Simulation summary

1. O vacancy with added NH near the interface of SiO2 on the polar faces of 4H-SiC, 0.7 Å into the amorphous SiO2 from interface 2, the C face, (000-1), of 4H-SiC against SiO2: HSE06 (remark: one site in one model; its rebonding leaves an atom further out short of a bond; this method missed its lab check) isotropic C-13 hyperfine coupling of the atom with the most spin (charge state -1) 62.1 MHz